Simulation summary

DFT (r2SCAN) gives Ga3B2P3Sb2 (R3m) (+0.5% (0001) biaxial strain) a volume of 20 Å^3/atom.
DFT (r2SCAN) gives In3Ga4Sb7 (R3m) a volume of 32 Å^3/atom.
DFT (r2SCAN) predicts that the lanthanum gold zinc boride LaAu2Zn2B (P4/mmm) has a volume of 18 Å^3/atom.
DFT (r2SCAN) gives CaCo3B (Pm-3m) (remark: doubtful: the cell's symmetry or starting geometry may have kept it from a lower structure) a volume of 13 Å^3/atom.